Simulation summary

| formula | case | method | remark | dissociation energy at 0 K [eV] |
|---|---|---|---|---|
| gas-phase dissociation MoMe(CO)2⁺ → MoMe(CO)⁺ + CO | - | ωB97M-V//ωB97X-D3(BJ) | not checked against measurements | 1.28 |
| gas-phase dissociation SiMeBr2⁻ → SiBr2 + CH3⁻ | - | ωB97M-V//ωB97X-D3(BJ) | not checked against measurements | 4.38 |
| Cl loss from Si(GeH3)Cl3⁺ to give Si(GeH3)Cl2⁺ in the gas phase | - | ωB97M-V//ωB97X-D3(BJ) | not checked against measurements | 2.18 |
| gas-phase dissociation SiMe2(OSiMe3)2⁺ → CH3Si(O)(CH3)OSi(CH3)3 + SiMe3⁺ | parent molecule: octamethyltrisiloxane | ωB97M-V//ωB97X-D3(BJ) | not checked against measurements | 3.09 |
| gas-phase dissociation SeMe(iPr)⁻ (in loosely held pieces) → Se(iPr)⁻ + CH3 | - | ωB97M-V//ωB97X-D3(BJ) | not checked against measurements; the ion is at best metastable | 0.25 |
| SiHFI + Br⁺ dissociation channel of isolated SiHFBrI⁺ | - | ωB97M-V//ωB97X-D3(BJ) | not checked against measurements | 5.82 |
| gas-phase dissociation BMe2I⁺ → BMe2⁺ + I | - | ωB97M-V//ωB97X-D3(BJ) | not checked against measurements | 0.47 |
| BH(OH) + H⁺ dissociation channel of isolated BH2(OH)⁺ | - | ωB97M-V//ωB97X-D3(BJ) | not checked against measurements | 6.96 |
| the gas-phase dissociation tfac⁺ (rearranged) → CH3C(O)CHCO + CF3⁺ | parent molecule: the neutral radical of the trifluoroacetylacetonato ligand | ωB97M-V//ωB97X-D3(BJ) | not checked against measurements | 1.30 |
| gas-phase dissociation SnCl3(dmae)⁻ → SnCl2(dmae)⁻ + Cl | dmae: 2-dimethylaminoethoxo | ωB97M-V//ωB97X-D3(BJ) | not checked against measurements | 2.33 |
| gas-phase reaction PO2I⁻ → PO2⁻ + I | - | ωB97M-V//ωB97X-D3(BJ) | not checked against measurements | 1.04 |
| gas-phase dissociation IrCp(NCMe)⁺ → IrCp⁺ + MeCN | NCMe: acetonitrile | ωB97M-V//ωB97X-D3(BJ) | not checked against measurements | 2.53 |
| gas-phase dissociation ScH(OMe)2⁻ → Sc(OMe)2 + H⁻ | - | ωB97M-V//ωB97X-D3(BJ) | not checked against measurements | 2.66 |
| YCl2 + Cl⁺ dissociation channel of isolated YCl3⁺ | - | ωB97M-V//ωB97X-D3(BJ) | not checked against measurements | 7.73 |
| gas-phase dissociation AlBr3(OMe2)⁻ (in loosely held pieces) → AlBr2(OMe2) + Br⁻ | - | ωB97M-V//ωB97X-D3(BJ) | not checked against measurements | 1.63 |
| gas-phase dissociation SiF3(OPh)⁺ → SiF2(OPh) + F⁺ | - | ωB97M-V//ωB97X-D3(BJ) | not checked against measurements | 15.74 |